{"compound": "hexagonal ZnRu", "space_group": "P-6m2, No. 187", "method": "r2SCAN", "enthalpy of formation [eV atom⁻¹]": 0.04}
{"compound": "monoclinic Ga5As3Te3", "space_group": "Cm, No. 8", "method": "r2SCAN", "enthalpy of formation [eV atom⁻¹]": -0.40}
{"compound": "tetragonal GaInCu2S4", "space_group": "I-4, No. 82", "method": "r²SCANh", "enthalpy of formation [eV atom⁻¹]": -0.72}
{"compound": "triclinic Ni9O10", "space_group": "P-1, No. 2", "method": "r2SCAN", "enthalpy of formation [eV atom⁻¹]": -1.13}
{"compound": "tetragonal hafnium germanate (HfGeO4)", "space_group": "I41/amd, No. 141", "method": "r²SCAN+rVV10", "enthalpy of formation [eV atom⁻¹]": -2.87}
{"compound": "hexagonal Au6Ca2Si3", "space_group": "P-62m, No. 189", "method": "r2SCAN", "enthalpy of formation [eV atom⁻¹]": -0.51}
{"compound": "orthorhombic Rh5ThP2", "space_group": "Immm, No. 71", "method": "r2SCAN", "enthalpy of formation [eV atom⁻¹]": -0.98}
{"compound": "tetragonal GaKTe2", "space_group": "I-42d, No. 122", "method": "r²SCAN+rVV10", "enthalpy of formation [eV atom⁻¹]": -0.79}